DFT results

BiSbTe3 in R3m, #160 by optB86b-vdW => E_exfol 24.5 meV/Å^2